{"formula": "CrClBr₂", "sg": "C2/m", "case": "nanosheet, number of layers: 2", "xc": "r2SCAN+rVV10", "maximum site-projected spin moment [μB]": 3.014}
{"formula": "VMgO₃", "sg": "Cmcm", "case": "Ta at the vanadium position (Ta_V), substituted fraction x = 1/6", "xc": "DFT (r2SCAN)", "maximum site-projected spin moment [μB]": 0.927}
{"formula": "RhMgF₆", "sg": "R-3", "xc": "r2SCAN+D3(BJ)", "maximum site-projected spin moment [μB]": 0.636}
{"formula": "DySI", "sg": "Pmmn", "case": "nanosheet, 1-layer slab", "xc": "LDA+U", "remark": "not the ground state", "maximum site-projected spin moment [μB]": 4.934}
{"formula": "MoZrO₄(110) slab", "sg": "I4₁/amd", "case": "t_film = 5.3 Å", "xc": "DFT (r2SCAN)", "maximum site-projected spin moment [μB]": 1.431}
{"formula": "VCl3", "sg": "C2/m", "case": "sheet, 2 layers", "xc": "HSE06+D3(BJ)", "maximum site-projected spin moment [μB]": 1.839}
{"formula": "GdKS₂", "sg": "R-3m", "xc": "DFT (PBEsol)", "maximum site-projected spin moment [μB]": 6.776}
{"formula": "TcCoCl₆", "sg": "P-31m", "xc": "rVV10", "maximum site-projected spin moment [μB]": 2.334}
{"formula": "Mn₂Ba₂As₂O", "sg": "C2/m", "xc": "DFT (r2SCAN)", "maximum site-projected spin moment [μB]": 3.821}
{"formula": "MnCa₃N₃", "sg": "Cmcm", "case": "neutral vacant N site (VN) (6-fold site), 56-atom simulation cell", "xc": "r2SCAN-L", "maximum site-projected spin moment [μB]": 2.074}
{"formula": "RuLi₂Na₂O₄", "sg": "C2/m", "xc": "optPBE-vdW", "remark": "not the ground state", "maximum site-projected spin moment [μB]": 1.409}
{"formula": "ErAgW2O8", "sg": "C2/m", "xc": "DFT (PBEsol)", "maximum site-projected spin moment [μB]": 2.887}
{"formula": "CoLi₂GeS₄", "sg": "Pc", "xc": "DFT (PBEsol)", "maximum site-projected spin moment [μB]": 2.117}
{"formula": "InAl5As6", "sg": "R3", "case": "neutral As vacancy (site 4 of 4), 24-atom cell", "xc": "MS1", "maximum site-projected spin moment [μB]": 0.065}
{"formula": "akimotoite (MgSiO3)", "sg": "R-3", "case": "Re substituting for Mg, 1 in 14", "xc": "DFT (PBEsol)", "remark": "doubtful: differences from other cells or methods may come from unequal k-meshes, smearings or other settings", "maximum site-projected spin moment [μB]": 0.569}
{"formula": "FeTeO₃F", "sg": "P2₁/c", "xc": "DFT (r2SCAN)", "remark": "not the ground state", "maximum site-projected spin moment [μB]": 4.051}
{"formula": "Zr₃GeO₈", "sg": "I-42m", "case": "Re at the Ge position (ReGe), substituted fraction x = 1/4", "xc": "MS0", "remark": "doubtful: differences from other cells or methods may come from unequal k-meshes, smearings or other settings", "maximum site-projected spin moment [μB]": 0.781}
{"formula": "orthorhombic FeBiO₃(001) slab", "case": "t_film = 5.4 Å", "xc": "DFT (PBEsol)", "remark": "not the ground state", "maximum site-projected spin moment [μB]": 3.078}
{"formula": "MoCs₂F₆", "sg": "P-3m1", "xc": "hybrid DFT (HSE06)", "maximum site-projected spin moment [μB]": 1.280}
{"formula": "CuNiC₄N₄", "case": "nanosheet", "xc": "optB88-vdW", "maximum site-projected spin moment [μB]": 0.591}
{"formula": "TiCo2Sn", "sg": "P4/mmm", "case": "(110) surface, 8.7 Å film", "xc": "DFT (LDA)", "remark": "doubtful", "maximum site-projected spin moment [μB]": 0.000}
{"formula": "VTiO₄(100) slab", "sg": "Pmma", "case": "t_film = 3.8 Å", "xc": "r2SCAN+D3(BJ)-ATM", "remark": "doubtful: the result may have an error that comes from the set-up or the analysis", "maximum site-projected spin moment [μB]": 0.841}
{"formula": "CrOCl", "sg": "Pmmn", "case": "nanosheet, 1-layer slab", "xc": "rev-vdW-DF2", "maximum site-projected spin moment [μB]": 2.832}
{"formula": "Sn₃AsTe₂", "case": "slab cut parallel to the (110) plane, ~12 Å thick, indexed on the ordered crystal's axes, outermost Sn replaced by Ti", "xc": "HSE12s", "maximum site-projected spin moment [μB]": 1.584}